Calculated properties

When Ta3Nb3Si4 [Amm2] (-0.8% biaxial strain in the (001) plane) is calculated with DFT-PBEsol, the DOS near E$_F$ (about ±0.2 eV) is 0.633 states/eV per atom.